r²SCAN run on ordered Ba₀.₅Ca₀.₅ZnGe (space group P3̄m1) finished: elastic constant (C11) = 126 GPa, elastic constant (C12) = 21.2 GPa, elastic constant (C13) = 29.6 GPa, elastic constant (C33) = 61.0 GPa, elastic constant (C44) = 36.7 GPa, elastic constant (C14) = 7.1 GPa
r²SCAN+rVV10 run on C₉H₁₀ClNO₂ (space group P1̄) finished: elastic constant (C11) = 18.3 GPa, elastic constant (C12) = 9.4 GPa, elastic constant (C13) = 11.6 GPa, elastic constant (C22) = 25.7 GPa, elastic constant (C23) = 20.3 GPa, elastic constant (C33) = 31.8 GPa
r²SCAN run on RbSO₄F (space group P1̄) finished: elastic constant (C11) = 36.2 GPa, elastic constant (C12) = 13.1 GPa, elastic constant (C13) = 13.2 GPa, elastic constant (C22) = 29.8 GPa, elastic constant (C23) = 9.0 GPa, elastic constant (C33) = 38.2 GPa
r²SCAN+rVV10 run on Ag₄HgCl₇ (space group P1̄) finished: elastic constant (C45) = -0.1 GPa, elastic constant (C46) = -0.3 GPa, elastic constant (C56) = -0.4 GPa
r²SCAN+U run on Ba₂Ni₃O₈ (space group C2/m) finished: elastic constant (C44) = 58.5 GPa, elastic constant (C55) = 64.7 GPa, elastic constant (C66) = 13.1 GPa, elastic constant (C15) = 11.0 GPa, elastic constant (C25) = 4.1 GPa, elastic constant (C35) = -1.5 GPa
r²SCAN run on Sc6Al2C (space group Fm-3m) finished: elastic constant (C11) = 134 GPa, elastic constant (C12) = 50.2 GPa, elastic constant (C44) = 71.2 GPa
r²SCAN+U run on Sr5Fe4MoO15 (space group C2/m) finished: elastic constant (C44) = 63.0 GPa, elastic constant (C55) = 93.2 GPa, elastic constant (C66) = 95.9 GPa, elastic constant (C15) = 12.7 GPa, elastic constant (C25) = -7.2 GPa, elastic constant (C35) = -4.7 GPa
r²SCAN run on AuSiAs (space group C2) finished: elastic constant (C44) = 69.2 GPa, elastic constant (C55) = 69.2 GPa, elastic constant (C66) = 24.9 GPa, elastic constant (C15) = -28.3 GPa, elastic constant (C25) = -5.7 GPa, elastic constant (C35) = -53.3 GPa
r²SCAN run on Ca2PdCuN (space group P4/mmm) finished: elastic constant (C11) = 144 GPa, elastic constant (C12) = 32.6 GPa, elastic constant (C13) = 42.4 GPa, elastic constant (C33) = 223 GPa, elastic constant (C44) = 33.3 GPa, elastic constant (C66) = 43.8 GPa
r²SCAN run on YSc (space group Pmma) finished: elastic constant (C44) = 28.2 GPa, elastic constant (C55) = 28.3 GPa, elastic constant (C66) = 30.6 GPa
r²SCAN run on PtAg₄Au (space group C2/m) finished: elastic constant (C46) = -0.2 GPa
r²SCAN+rVV10 run on CsYCdBr₆ (space group P312) finished: elastic constant (C11) = 27.2 GPa, elastic constant (C12) = 14.3 GPa, elastic constant (C13) = 12.0 GPa, elastic constant (C33) = 12.3 GPa, elastic constant (C44) = 6.4 GPa, elastic constant (C15) = -3.7 GPa
r²SCAN run on Sc2CoGa2 (space group C2/m) finished: elastic constant (C44) = 71.1 GPa, elastic constant (C55) = 61.9 GPa, elastic constant (C66) = 50.9 GPa, elastic constant (C15) = -2.8 GPa, elastic constant (C25) = 17.1 GPa, elastic constant (C35) = -7.8 GPa
r²SCAN run on V₃W₃B₈ (space group Pmm2) finished: elastic constant (C11) = 633 GPa, elastic constant (C12) = 152 GPa, elastic constant (C13) = 186 GPa, elastic constant (C22) = 536 GPa, elastic constant (C23) = 214 GPa, elastic constant (C33) = 622 GPa
r²SCAN run on Zr₃AgC (space group Cmcm) finished: elastic constant (C11) = 246 GPa, elastic constant (C12) = 91.9 GPa, elastic constant (C13) = 83.4 GPa, elastic constant (C22) = 166 GPa, elastic constant (C23) = 87.6 GPa, elastic constant (C33) = 255 GPa
r²SCAN run on VCoRuAl (space group F-43m) finished: elastic constant (C11) = 312 GPa, elastic constant (C12) = 173 GPa, elastic constant (C44) = 134 GPa
r²SCAN run on Ca₂LaNbO₆ (space group Pc) finished: elastic constant (C44) = 74.1 GPa, elastic constant (C55) = 63.5 GPa, elastic constant (C66) = 67.5 GPa, elastic constant (C15) = 0.4 GPa, elastic constant (C25) = -16.4 GPa, elastic constant (C35) = 16.7 GPa
r²SCAN run on BaRh₂B₂ (space group Fddd) finished: elastic constant (C44) = 58.1 GPa, elastic constant (C55) = 69.2 GPa, elastic constant (C66) = 60.7 GPa
r²SCAN+U run on Pr₂CoTiO₆ (space group P2₁/c) finished: elastic constant (C46) = 1.5 GPa
r²SCAN run on Ag₃SF₂ (space group Immm) finished: elastic constant (C11) = 91.4 GPa, elastic constant (C12) = 62.2 GPa, elastic constant (C13) = 70.0 GPa, elastic constant (C22) = 124 GPa, elastic constant (C23) = 65.8 GPa, elastic constant (C33) = 83.6 GPa
r²SCAN run on ZnP (space group Pbca) finished: elastic constant (C44) = 40.7 GPa, elastic constant (C55) = 66.0 GPa, elastic constant (C66) = 58.4 GPa
r²SCAN run on YNi₂Al₅ (space group Immm) finished: elastic constant (C11) = 197 GPa, elastic constant (C12) = 74.9 GPa, elastic constant (C13) = 49.8 GPa, elastic constant (C22) = 197 GPa, elastic constant (C23) = 80.5 GPa, elastic constant (C33) = 187 GPa
r²SCAN+U run on Ca₂CrF₈ (space group P1̄) finished: elastic constant (C44) = 53.9 GPa, elastic constant (C55) = 29.8 GPa, elastic constant (C66) = 36.8 GPa, elastic constant (C14) = 16.9 GPa, elastic constant (C15) = 3.7 GPa, elastic constant (C16) = 8.1 GPa
r²SCAN run on ScRh₃Ga₂ (space group Cmmm) finished: elastic constant (C11) = 268 GPa, elastic constant (C12) = 131 GPa, elastic constant (C13) = 161 GPa, elastic constant (C22) = 289 GPa, elastic constant (C23) = 158 GPa, elastic constant (C33) = 238 GPa
r²SCAN run on EuAl2Si2 (space group P-3m1) finished: elastic constant (C11) = 141 GPa, elastic constant (C12) = 42.9 GPa, elastic constant (C13) = 31.7 GPa, elastic constant (C33) = 102 GPa, elastic constant (C44) = 44.8 GPa, elastic constant (C14) = 11.6 GPa
r²SCAN+U run on KFeCl₃ (space group Pnma) finished: elastic constant (C11) = 32.8 GPa, elastic constant (C12) = 17.3 GPa, elastic constant (C13) = 19.7 GPa, elastic constant (C22) = 52.8 GPa, elastic constant (C23) = 15.6 GPa, elastic constant (C33) = 42.3 GPa
r²SCAN run on RuPd (space group P4/nmm) finished: elastic constant (C11) = 467 GPa, elastic constant (C12) = 85.9 GPa, elastic constant (C13) = 171 GPa, elastic constant (C33) = 341 GPa, elastic constant (C44) = 117 GPa, elastic constant (C66) = 87.7 GPa
r²SCAN run on ScNi₄Cu (space group F4̄3m) finished: elastic constant (C11) = 250 GPa, elastic constant (C12) = 113 GPa, elastic constant (C44) = 91.8 GPa
r²SCAN run on CuAl (space group P2₁/m) finished: elastic constant (C44) = 72.3 GPa, elastic constant (C55) = 80.8 GPa, elastic constant (C66) = 77.9 GPa, elastic constant (C15) = -9.6 GPa, elastic constant (C25) = 2.3 GPa, elastic constant (C35) = -10.4 GPa
r²SCAN run on ZrFe6Ga6 (space group Immm) finished: elastic constant (C11) = 253 GPa, elastic constant (C12) = 55.9 GPa, elastic constant (C13) = 101 GPa, elastic constant (C22) = 283 GPa, elastic constant (C23) = 56.3 GPa, elastic constant (C33) = 269 GPa
r²SCAN+rVV10 run on BaHfS₃ (space group C2/m) finished: elastic constant (C11) = 78.9 GPa, elastic constant (C12) = 25.9 GPa, elastic constant (C13) = 18.9 GPa, elastic constant (C22) = 88.4 GPa, elastic constant (C23) = 18.5 GPa, elastic constant (C33) = 151 GPa
r²SCAN+U run on FeV₂O₆ (space group C2/m) finished: elastic constant (C44) = 54.7 GPa, elastic constant (C55) = 48.7 GPa, elastic constant (C66) = 50.8 GPa, elastic constant (C15) = -24.8 GPa, elastic constant (C25) = -46.0 GPa, elastic constant (C35) = -54.0 GPa